Simulation summary

zircon-type HfSiO4, Al_Si–Ti_Hf pair, charge +2, spin 3/2, about C1 symmetry, nucleus: O with 1 Al at 1.81 Å and 2 Hf at 2.20 to 2.37 Å, with the most spin; r2SCAN on HSE06 geometries; ¹⁷O quadrupolar coupling constant CQ -11.8 MHz; Voronoi spin population of the atom 0.707 electrons
m-ZrO2, Si_Zr–Ti_Zr pair, charge -1, spin 1/2, about C1 symmetry, nucleus: O with 1 Si at 1.65 Å, 1 Ti at 2.03 Å and 1 Zr at 2.10 Å, 2.03 Å from the atom with the most spin; r2SCAN on HSE06 geometries; ¹⁷O quadrupolar coupling constant CQ 1.81 MHz; Voronoi spin population of the atom 0.004 electrons
cubic Y2O3 (Ia-3), Zr_Y–V_Y pair, charge -1, spin 1/2, on the Y site with 6 O at a mean 2.28 Å and the Y site with 6 O at a mean 2.28 Å, about C1 symmetry, nucleus: O with 4 Y at 2.26 to 2.32 Å, 2.79 Å from the atom with the most spin; r2SCAN on HSE06 geometries (remark: this charge is never the stable one); ¹⁷O quadrupolar coupling constant CQ -1.54 MHz; Voronoi spin population of the atom 0.059 electrons
alpha-Al2O3, Ca_Al–Mg_Al pair, charge -1, spin 1/2, about C1 symmetry, nucleus: O with 2 Al at 1.85 to 1.92 Å, 1 Mg at 1.99 Å and 1 Ca at 2.12 Å, with the most spin; r2SCAN on HSE06 geometries; ¹⁷O quadrupolar coupling constant CQ -7.63 MHz; Voronoi spin population of the atom 0.468 electrons
baddeleyite-type HfO2, N_O–Ta_Hf pair, charge -1, spin 1/2, on the O site with 4 Hf at a mean 2.20 Å, about C1 symmetry, nucleus: O with 2 Hf at 2.03 to 2.12 Å and 1 Ta at 2.09 Å, 2.09 Å from the atom with the most spin; PBEsol on HSE06 geometries (remark: the sign means little, as η is near 1); ¹⁷O quadrupolar coupling constant CQ -1.28 MHz
HfZrO4 (Pc), Al_Hf–F_O pair, polar orthorhombic phase, Hf and Zr in alternate (001) planes, charge +1, spin 1/2, on the O site with 2 Hf and 1 Zr at a mean 2.11 Å, about C1 symmetry, nucleus: O with 1 Al at 1.88 Å and 2 Zr at 2.05 to 2.22 Å, 2.65 Å from the atom with the most spin; HSE06 (remark: a lower, rearranged state exists; the sign means little, as η is near 1); ¹⁷O quadrupolar coupling constant CQ 2.07 MHz; asymmetry parameter η 0.94
rutile (TiO2), Pd_Ti center, charge -1, spin 1/2, about D2h symmetry, nucleus: O with 2 Ti at 1.88 to 1.97 Å and 1 Pd at 2.02 Å, 2.02 Å from the atom with the most spin, mean of 4 alike; r2SCAN on HSE06 geometries; ¹⁷O quadrupolar coupling constant CQ -5.67 MHz; Voronoi spin population of the atom 0.008 electrons
tetragonal ZrSiO4 (I4_1/amd), V_O center, charge +1, spin 1/2, about Cs symmetry, nucleus: O with 1 Si at 1.63 Å and 2 Zr at 2.16 to 2.23 Å, 3.51 Å from the atom with the most spin, mean of 2 alike; r2SCAN on HSE06 geometries (remark: this charge is never the stable one); ¹⁷O quadrupolar coupling constant CQ -2.27 MHz; Voronoi spin population of the atom 0.025 electrons